* WN (space group Pm-3m), Cl trapped at a vacancy of W, Cl next to 3 W and 7 N, host N displaced off the lattice sites: r2SCAN lowest of the three local vibrational mode energies of Cl (host atoms fixed) 25 meV, second-lowest of the three local vibrational mode energies of Cl (host atoms fixed) 37 meV, energy of the highest of the three local vibrational modes of Cl in a frozen host lattice 58 meV
* tantalum diboride (TaB2) (space group P6/mmm), interstitial Cl (Cl_i) diffusion, highest saddle point for diffusion in the (001) plane, Cl coordinated by 2 B and 2 Ta: r2SCAN (remark: the real crystal is probably full of vacancies, unlike this ideal one) lower Cl vibrational frequency ħω normal to the jump path in a rigid host lattice 65 meV, higher vibrational energy ħω of Cl perpendicular to the migration path (host atoms fixed) 65 meV